## SbAsN₂O₂ (P1, #1)
r²SCAN results
remark: doubtful
orientationally averaged effective hole mass (harmonic average): 2.140 m0

## Ag2HPS4 (P1)
GGA-PBEsol results
orientationally averaged effective hole mass (harmonic average): 1.200 m0
Voigt–Reuss–Hill shear modulus: 9.96 GPa
VRH Young's modulus: 27.03 GPa
Hill-averaged Poisson ratio: 0.357
aggregate compressional wave velocity VP: 3.287 km s⁻¹
vt (polycrystal): 1.549 km s⁻¹